First-principles data

compound; symmetry; system; lab value; theory; remark; result
amorphous InGaZnO4 (cooled at 270 K/ps); -; "Zn atom (with a share of the trapped electrons; neighbours O at 1.91 and 1.93 Å; nearest metal In at 2.61 Å; 1.48 Å from the defect) at an O vacancy holding one H (charge -1; as H on metal; the missing O was bonded to 2 In and 1 Ga; nearest metals Zn at 1.5 Å, In at 1.9 Å, Zn at 2.1 Å, Zn at 2.6 Å and Ga at 3.0 Å)"; -; HSE06 on r2SCAN geometries; "such values missed their lab check; a learned potential made the glass; metals trap two of the electrons, and in HSE06 such forms are almost never as stable as charge +1; includes a lasting rearrangement of the glass"; "⁶⁷Zn quadrupolar coupling constant C_Q 44.3 MHz; electric field gradient asymmetry parameter 0.27"
Si dangling bond (three C back bonds) near the interface of SiO2 with the polar faces of 4H-SiC; -; 0.8 Å into the 4H-SiC from interface 1, the Si face, (0001), of 4H-SiC against SiO2, total charge 0, reaction: Si-H + HF → Si-F + H2; -; RPBE; "one path at one site in one model; not checked against measurements"; "E_IS − [E(neutral passivated site) + E(HF, gas)] 0.10 eV; energy of the transition state with respect to a lone neutral passivated site and a free HF molecule 1.49 eV; energy of the reaction end point, taking the isolated charge-neutral passivated site plus HF(g) as zero -0.35 eV; reaction energy from isolated reactants to isolated products -0.68 eV"
SiBrCl2(ads) on TaSi2(10-12) with Si termination; -; -; -; rev-vdW-DF2; "this method missed its lab check; some starts fell apart, so it may be short-lived"; ΔE_f [HCl(g)/SiH4(g)/HBr(g)/H2(g) reference] -3.39 eV
the reaction Rh(Me-amd)(CO)2* → Rh(CH3NC(CH2)NCH3)(CO)2* + H* on Si-terminated MnP-type RhSi(011) (axes b < a < c); -; Me-amd: N,N'-dimethylacetamidinate; -; rev-vdW-DF2; this method puts whole depositions too far uphill; surface reaction energy ΔE, each adsorbate in its own cell 0.15 eV
Cu_2 cluster on α-cristobalite SiO2(101) with 4.9 single silanols per nm²; -; lowest form found, unreacted with the surface; -; r2SCAN+rVV10; this method missed its lab check; "average adatom–adatom binding energy per atom of the cluster, isolated-adatom reference (positive = attractive) 1.15 eV; detachment energy of one atom to an isolated adatom 2.29 eV; ΔE per atom relative to bulk metal 2.31 eV; cluster binding energy per atom with respect to atoms in vacuum (> 0 if bound) 1.83 eV"
rutile SnO2; P42/mnm; N on O's site, charge +2, spin 1/2, about C1 symmetry, nucleus: Sn with 6 O at 2.04 to 2.09 Å, 4.31 Å from the atom with the most spin; -; DD-PBE0 on HSE06 geometries; this charge is never the stable one; spin density integrated over the atom's Voronoi cell 0.000 electrons
Ca-Ta co-doped wurtzite GaN with 25% Ca and 12.5% Ta on the cation sites; -; stress-free, one quasi-random Ga30Ca12Ta6N48 cell, single domain; -; hybrid DFT (HSE06); not checked against measurements; "elastic stiffness constant C11 215 GPa; elastic stiffness constant C12 97 GPa; elastic stiffness constant C13 85 GPa; elastic stiffness constant C33 156 GPa; elastic stiffness constant C44 46 GPa"
the reaction 11/4 IrSi(s) + IrF6(g) → 5/4 Ir3Si(s) + 3/2 SiF4(g); -; -; -; rev-vdW-DF2; this method missed its lab check, putting depositions too far uphill; "electronic energy of reaction -11.57 eV; ΔG at 200 °C with each gas at 1 bar -11.83 eV; ΔG at 300 °C with each gas at 1 bar -11.89 eV; ΔG at 400 °C with each gas at 1 bar -11.94 eV"
gaseous AlH(NEtMe2)⁺; -; doublet, cation of: (ethyldimethylamine)hydridoaluminium; -; ωB97X-D3(BJ); -; "Hirshfeld charge on Al 0.52 e; Hirshfeld net atomic charge of the lone H substituent at the central Al -0.11 e; Hirshfeld charge on the ethyldimethylamine ligand 0.59 e; spin population (Hirshfeld) of the aluminum atom 0.78; spin population (Hirshfeld) of the terminal hydrogen attached to the central aluminum 0.11; Hirshfeld spin population on the ethyldimethylamine ligand 0.11"
polar o-HfO2 (011) (bulk Pmn2_1, free-standing slab, 5 cation layers); -; indexed on a 3.4 × 5.1 × 3.8 Å cell, with 1 × (F⁻ added on the positive face and O replaced by F on the negative face) per 43 Å² cell; -; r2SCAN+rVV10; "not checked against measurements; it may have no barrier to the lower form; only metastable"; "mean Bader charge of the cations in cation layer 1 from the face the polarization points toward 2.66 e; mean Bader charge of the cations in cation layer 2 from the face the polarization points toward 2.66 e; mean Bader charge of the cations in cation layer 3 from the face the polarization points toward 2.66 e; mean Bader charge of the cations in cation layer 4 from the face the polarization points toward 2.66 e; mean Bader charge of the cations in cation layer 5 from the face the polarization points toward 2.65 e"
am-Al2O3 with a surface F concentration of 7.2 at./nm²; -; "S atom (bonded to 2 H, and to Al of the surface; donating an H bond to F) of intact adsorbed H2S, coverage 0.90 per nm²"; -; HSE06 ΔSCF on r2SCAN+rVV10 geometries; "its lab check passed, but had no case like this; one small patch, and a learned potential made the glass; the surface is metastable, as it has a lower form; a bond of the surface opens"; S 2p3/2 BE (vs. E_vac of the adsorbate-free surface, one-point calibration to experiment) 171.19 eV
reaction Ru(C2H5)Cp(CO)2* + H* → RuCp(CO)2* + C2H6* on Ru(0001) precovered with 7.5 H per nm²; -; 1.59 nm² cell; -; harmonic transition-state theory on r2SCAN+rVV10//rev-vdW-DF2; "the same calculation in rev-vdW-DF2 missed its lab check on clean surfaces' barriers; the path may rise further; only an estimate, as no saddle converged; may be too fast, as any rise to the separated fragments isn't counted"; "base-10 logarithm of the per-site forward rate constant in s⁻¹ at 200 °C and unit coverages 0.7; base-10 logarithm of the per-site forward rate constant in s⁻¹ at 300 °C and unit coverages 3.0; base-10 logarithm of the per-site forward rate constant in s⁻¹ at 400 °C and unit coverages 4.6"
the gas-phase dissociation Fe(acac)2⁺ → Fe(acac) + acac⁺ (rearranged); -; acac: acetylacetonato; -; ωB97M-V//ωB97X-D3(BJ); "not checked against measurements; a ground state's spin is unsure"; D(0 K) 6.34 eV
Cu3 supported on (2×1)-reconstructed Si0.5Ge0.5(100) with a single H bonded to each atom of every surface dimer; -; unreacted with the surface; -; r2SCAN+rVV10; "this method missed its lab check; rests on an intact structure that is metastable against reacting with the surface; the flat form isn't level"; energy of the heaped or upright form less the flat-lying form 0.36 eV
amorphous In-Ga-Zn oxide (In:Ga:Zn = 3:2:1); -; "Zn atom (bonded to 5 O; 2.55 Å from the defect) at interstitial H (charge +1; as a hydroxyl; nearest metals Ga at 2.4 Å, Zn at 2.5 Å, Ga at 3.1 Å, In at 3.2 Å and Zn at 3.7 Å)"; -; HSE06 on r2SCAN geometries; "such values missed their lab check; a learned potential made the glass"; ⁶⁷Zn quadrupolar coupling constant C_Q 19.2 MHz
N_O defect in a-In-Zn-O (In/Zn = 1/1); -; at an O site originally bonded to Zn at 1.96 Å, In at 2.09 Å, In at 2.14 Å, Zn at 2.22 Å; -; HISS; "a learned potential made the glass; not checked against measurements, and a related check on crystals missed; a single hole may be bound too weakly; one site in one model; includes a lasting rearrangement of the glass"; effective U parameter (correlation energy) 0.42 eV
the gas-phase dissociation MoCpH2 → MoH2 + Cp; -; -; -; r2SCAN-D4//ωB97X-D3(BJ); not checked against measurements; bond dissociation energy at 0 K 3.23 eV
RuCl2(CO)3* + AlCl3* → RuCl(CO)3* + AlCl4* step on the (100) surface of RuAl with Al termination; -; -; -; rev-vdW-DF2; "this method missed its lab check; only an estimate, as no saddle converged"; activation energy relative to the separately adsorbed reactants 0.20 eV
AlN(10-10), with one NH2 on each top Al and one H on each top N, after adsorbing 6.5 HF per nm²; -; reaction HF(g) → HF(surface, split or whole), 0.93 nm² cell; -; r2SCAN+rVV10; not checked against measurements; "mean reaction energy between zero coverage and this coverage -1.78 eV; interval-averaged reaction energy (coverage from 4.3/nm² to the current coverage) -1.82 eV"
delta′-Al3Li; Pm-3m, cubic; -; a = 4.01 Å (δ' (L12)); DFT-PBEsol; -; unit-cell edge length a 4.0003 Å
amorphous In-Ga-Zn oxide (In:Ga:Zn = 5:1:6); -; "Zn atom (bonded to 4 O; 3.13 Å from the defect) at an O vacancy (charge +2; the missing O was bonded to 3 In and 1 Zn; nearest metals In at 2.4 Å, In at 2.5 Å, Zn at 2.7 Å, In at 2.9 Å and Zn at 3.1 Å)"; -; HSE06 on r2SCAN geometries; "such values missed their lab check; a learned potential made the glass"; ⁶⁷Zn quadrupolar coupling constant C_Q 16.4 MHz
β-Si3N4(0001) surface with 6.0 NH2/nm² and 6.0 NH/nm²; -; reaction N-H* + SiMe3(NEt2) → N-SiMe3* + HNEt2 (first ligand exchange), 1.50 nm² cell; -; rev-vdW-DF2//r2SCAN+rVV10; "r2SCAN+rVV10 missed its lab check on barriers; a higher saddle may lie on the way"; "activation barrier from the adsorbed state 1.77 eV; transition state energy with respect to the isolated reactants 1.22 eV"
surface reaction Ti(CH3)F3_ads → TiF3_ads + CH3_ads on Al3Ti(110), Al termination; -; -; -; rev-vdW-DF2; this method missed its lab check; forward barrier E_a,fwd, referenced to the adsorbed reactant 0.93 eV
cubic SrTiO3; Pm-3m; P on Ti's site; -; hybrid DFT (HSE06); this method missed its lab check; "upper limit of the stable charge-state range 1 e; lowest stable charge state q 0.00 e"